The reaction N-H* + MoO2Cl2 → N-MoO2Cl* + HCl at a full inhibitor layer of benzoic acid (bound by PhCOOH + NH2* → C7H5O2* + NH3; 4.3 per nm²), less one molecule per cell, on amorphous Si3N4 with 4.3 NH2 and 4.3 NH per nm² (1.16 nm² cell) was studied in r2SCAN+rVV10 (remark: an unconfirmed saddle; one patch of a glass that a learned potential made; the slab has a lower form), where its Bader charge of the reacting N atom at the transition state equals -1.96 e, its Bader charge of the reacting H atom at the transition state equals 0.42 e, its Bader charge of the reacting Mo atom at the transition state equals 2.49 e and its Bader charge of the reacting Cl atom at the transition state equals -0.53 e.